DFT results

| formula | system | method | remark | result |
|---|---|---|---|---|
| the reaction NH3* → NH2* + H* on Mo(110) precovered with 12.5 CO per nm² | 1.12 nm² cell | harmonic transition-state theory on rev-vdW-DF2 | this method missed its lab check on clean surfaces' barriers; the products may have a lower form, or attract | log10 of the backward rate constant in s⁻¹ (300 °C, per site at unit coverages) 6.0 |
| loss of one H atom from adsorbed SiHOH to the Ru(10-11) surface, leaving SiOH* and H* | - | harmonic transition-state theory on optB88-vdW//rev-vdW-DF2 | the same calculation in rev-vdW-DF2 missed its lab check on barriers | log10 of the backward rate constant in s⁻¹ (300 °C, per site at unit coverages) 5.5 |
| surface step SiH4* + F* ⟶ SiH3* + HF* on C54-type TiSi2(111) terminated by Si | - | harmonic transition-state theory on rev-vdW-DF2 | this method missed its lab check on barriers; the barrier may be far too high, as the path may not begin at the reactant's lowest pose | log10 of the backward rate constant in s⁻¹ (300 °C, per site at unit coverages) 6.5 |
| the reaction TaI2* + H* → TaI* + HI* on Si-terminated TaSi2(10-12) | - | harmonic transition-state theory on optB88-vdW//rev-vdW-DF2 | the same calculation in rev-vdW-DF2 missed its lab check on barriers | log10 of the backward rate constant in s⁻¹ (300 °C, per site at unit coverages) 11.9 |
| the reaction AlClI3* → AlI3* + Cl* on Al-terminated θ-CuAl2(001) | - | harmonic transition-state theory on RPBE//rev-vdW-DF2 | no saddle was found on the path | log10 of the backward rate constant in s⁻¹ (300 °C, per site at unit coverages) 9.2 |
| reaction SiH3CH3* → CH3* + SiH3* on Si-terminated IrSi(011) (axes b < a < c) precovered with 3.2 (Cp) per nm² | in-plane cell area 1.57 nm² | harmonic transition-state theory on RPBE//rev-vdW-DF2 | only an estimate, as no saddle converged | log10 of the backward rate constant in s⁻¹ (300 °C, per site at unit coverages) -20.1; log10 of the reaction probability per collision from the gas (300 °C, if the layer doesn't block it) -33.1 |
| Cl* + H2O* → OH* + HCl* on Si-terminated tetragonal WSi2(112) | - | harmonic transition-state theory on rev-vdW-DF2 | this method missed its lab check on barriers | log10 of the backward rate constant in s⁻¹ (300 °C, per site at unit coverages) 12.0 |
| loss of one Br atom from adsorbed SiBr2(CH3)2 to the W(110) surface, leaving SiBr(CH3)2* and Br* | - | harmonic transition-state theory on RPBE//rev-vdW-DF2 | the barrier may be too low, as DFT didn't follow the whole path | log10 of the backward rate constant in s⁻¹ (300 °C, per site at unit coverages) 11.7; log10 of the reaction probability per collision from the gas (300 °C) -10.1 |